Ge4SSeTe2 (space group R3m), at 4.5 GPa / r2SCAN (remark: without LO-TO splitting) / maximum zone-center phonon frequency (no LO-TO splitting) 243 cm-1
Ti4HfC4 (space group I4/m) / HSE06 (remark: without LO-TO splitting) / maximum zone-center phonon frequency (no LO-TO splitting) 670 cm-1
hexagonal close-packed ruthenium, [11-20] axis strained uniaxially by -3% / HSE06 (remark: without LO-TO splitting) / maximum zone-center phonon frequency (no LO-TO splitting) 262 cm-1
Al4PAs2Sb (space group #115) / r2SCAN (remark: without LO-TO splitting) / maximum zone-center phonon frequency (no LO-TO splitting) 418 cm-1
SrPtSeO6 (space group #149) / r2SCAN (remark: without LO-TO splitting) / maximum zone-center phonon frequency (no LO-TO splitting) 707 cm-1
KGaBr3 (space group #12) / PET-OMat-S (machine-learned potential) (remark: without LO-TO splitting) / maximum zone-center phonon frequency (no LO-TO splitting) 296 cm-1
CdSiO3 (cadmium metasilicate) (space group #148) / PBEsol (remark: without LO-TO splitting) / maximum zone-center phonon frequency (no LO-TO splitting) 760 cm-1
Sc3InN4 (space group Pmmm), +2.4% biaxial strain in the (010) plane, other dimensions held / r2SCAN (remark: without LO-TO splitting) / maximum zone-center phonon frequency (no LO-TO splitting) 560 cm-1